Ga diffusion along the Σ3 (111)[1-10] symmetric tilt grain boundary in fcc Cu
functional: RPBE
remark: the same calculation in r2SCAN missed its lab check
migration energy of the Ga–vacancy pair on Cu sites along [1-10]: 0.69 eV
migration energy of the Ga–vacancy pair on Cu sites along [11-2]: 0.69 eV